Simulation summary

At the HSE06 level, Pt2SnGeSe2 in P21 (-4.5% biaxial strain in the (001) plane) shows a longest distance from Pt to its first shell of neighbours of 2.668 Å and a strain normal to the (001) plane of 3.063 %.

According to r2SCAN, wolframite-type scandium tantalate has a calculated band gap of 4.6 eV.